First-principles data

CH2C(C)CHC(a) → CH2CCHC(a) + C(a) on Ru(0001) precovered with 9.8 × 10¹⁴ O atoms/cm², 1.02 nm² cell | optB88-vdW//rev-vdW-DF2 (remark: the same calculation in rev-vdW-DF2 missed its lab check on clean surfaces' barriers; the barrier may be too high, as the path starts above the reactants' lowest state) | energy of the transition state less that on the clean surface, both relative to the gas 2.48 eV
reaction MoO2(acac)2* → MoO2(CH3C(O)CC(CH3)O)(acac)* + H* on Mo(110) precovered with 11.4 Si per nm², 1.75 nm² cell, acac: acetylacetonate | RPBE//rev-vdW-DF2 (remark: the barrier may be too high, as the path starts above the reactants' lowest state; it binds differently on the clean surface) | energy of the transition state less that on the clean surface, both relative to the gas 3.78 eV
the reaction HCHO* → HCO* + H* on Ir(111) precovered with 3.9 CH per nm², 1.03 nm² cell | rev-vdW-DF2 (remark: this method missed its lab check on clean surfaces' barriers; the saddle is mainly another motion than the bond's breaking; the clean surface's value is doubtful) | energy of the transition state less that on the clean surface, both relative to the gas 0.16 eV
reaction N2* → 2 N* on Co/Si-terminated CoSi(100) precovered with 15.4 Si per nm², 1.17 nm² cell | r2SCAN+rVV10//rev-vdW-DF2 (remark: the same calculation in rev-vdW-DF2 missed its lab check on clean surfaces' barriers; the surface itself rearranges; the slab's lower magnetic state isn't used; it binds differently on the clean surface) | energy of the transition state less that on the clean surface, both relative to the gas -0.92 eV
reaction H2* → 2 H* on Al-terminated θ-CuAl2(001) precovered with 9.6 Cl per nm², 1.46 nm² cell | optB88-vdW//rev-vdW-DF2 (remark: the same calculation in rev-vdW-DF2 missed its lab check on clean surfaces' barriers; the layer has a lower arrangement that the search missed; the saddle has no imaginary mode on a rigid slab; the surface itself rearranges; may include a further rebuilding of the surface; DFT didn't follow the whole path; it binds differently on the clean surface) | energy of the transition state less that on the clean surface, both relative to the gas 0.43 eV
Si3H8* → SiH3SiH2SiH2* + H* on Si-precovered Ni/Si-terminated NiSi(111) (2.6 Si/nm²), 1.16 nm² cell | optB88-vdW//rev-vdW-DF2 (remark: the same calculation in rev-vdW-DF2 missed its lab check on clean surfaces' barriers; it binds differently on the clean surface) | energy of the transition state less that on the clean surface, both relative to the gas 0.44 eV
the reaction Rh(CH2CHCH2)3* → Rh(CH2CHCH2)2(CH2CHCH)* + H* on Rh(111) precovered with 12.7 H per nm², 1.57 nm² cell | RPBE//rev-vdW-DF2 | energy of the transition state less that on the clean surface, both relative to the gas 0.03 eV
the reaction SiHF* → SiH* + F* on Si-terminated C54-TiSi2(111) precovered with 17.6 Si per nm², 1.36 nm² cell | RPBE//rev-vdW-DF2 (remark: the layer has a lower arrangement that the search missed; the surface itself rearranges; the layer rearranges into a lower form than its reference; the search may have missed a lower arrangement of the layer) | energy of the transition state less that on the clean surface, both relative to the gas -0.16 eV